{"formula": "S diffusion along the coincidence interface of Cu(111) with Ta-terminated trigonal Ta2N(0001)", "case": "matched at 13:9 surface cells, rotated by 13.9°, Ta2N strained by -1.2% and -1.2%", "xc": "RPBE", "remark": "the same calculation in r2SCAN missed its lab check; an idealized interface", "S–V pair migration energy along [-101] (Cu sites) [eV]": 1.39, "S–V pair migration energy along [1-21] (Cu sites) [eV]": 1.39}